{"compound": "F1 O2 V1", "space_group": "Cc", "method": "r2SCAN+rVV10", "bulk modulus [GPa]": 40}
{"compound": "Ba3 Hf5 O13", "space_group": "I4̄m2", "method": "r2SCAN", "bulk modulus [GPa]": 175}